Computed values

Formula, Space group, Method, Energy above the convex hull [meV/atom], Cohesive energy [eV atom⁻¹], D_calc [g/cm^3]
AgKPS₃, No. 12, r2SCAN+rVV10, 16, 3.50, 3.22